Within rev-vdW-DF2, As substituting for Si at the coincidence interface of Pnma NiSi(010) with two sheets of graphene (a single solute atom per 1.13 nm², 4:21 in-plane cell ratio, misoriented by 12.6°, graphene strained 2.4%/1%) (remark: not checked against measurements; an idealized interface, with no sites tried inside the graphene) is found to have a segregation energy at the most stable site, relative to a substitutional site in bulk NiSi (negative = favorable segregation) of -1.22 eV.